We ran r2SCAN+rVV10 on a substrate-free Hf₀.₅Zr₀.₅O₂ film 6 cation layers thick, cut parallel to the (001) plane of the monoclinic P21/c crystal (alternate-plane Hf/Zr ordering, 2×1 lateral supercell, bare surfaces) (remark: not checked against measurements) and found that its mean bond length of O bound to 2 cations (at the face with the higher vacuum level) is 1.97 Å, its mean Bader charge of O bound to 2 cations (at the face with the higher vacuum level) is -1.22 e, its mean bond length of O bound to 3 cations (at the face with the higher vacuum level) is 2.11 Å, its mean Bader charge of O bound to 3 cations (at the face with the higher vacuum level) is -1.33 e, its mean bond length of O bound to 4 cations (at the face with the higher vacuum level) is 2.23 Å and its mean Bader charge of O bound to 4 cations (at the face with the higher vacuum level) is -1.38 e.
When an isolated slab with 8 metal-atom layers built from bulk ferroelectric Pca21 HfO₂ in the (011) orientation (polar axis [001], NH occupying surface O sites at a coverage of 1 per 37 Å² on each face) is calculated with r2SCAN+rVV10 (remark: not checked against measurements; it may have no barrier to the lower form; only metastable), the mean bond length of O bound to 2 cations (at the polarization's negative face) is 2.04 Å, the mean Bader charge of O bound to 2 cations (at the polarization's negative face) is -1.30 e, the mean bond length of O bound to 3 cations (at the polarization's negative face) is 2.11 Å, the mean Bader charge of O bound to 3 cations (at the polarization's negative face) is -1.31 e, the mean bond length of OH bound to 2 cations (at the polarization's negative face) is 2.20 Å and the mean Bader charge of OH bound to 2 cations (at the polarization's negative face) is -0.71 e.